DFT results

Compound & Symmetry & Case & Theory & Remark & ¹¹B quadrupolar coupling constant CQ [MHz] & Voronoi atomic spin population ρ [electrons] & p contribution to the site's PAW-sphere spin magnetisation [electrons] \\
\hline
BN & No. 216 & substitutional O on the N site (ON), charge 0, spin 1/2, about Td symmetry, nucleus: B with 4 N at 1.56 to 1.57 Å, 2.56 Å from the atom with the most spin, mean of 12 alike & HSE & this charge is never the stable one; may not be the lowest state of this charge; not fully relaxed; the cell is far too small for this state & 0.17 & 0.010 & 0.003 \\